When Al33ZnCo13Ti12 [P4/mmm, tetragonal] is calculated with DFT-r2SCAN, the shear modulus is 99 GPa and the Young's modulus is 242 GPa.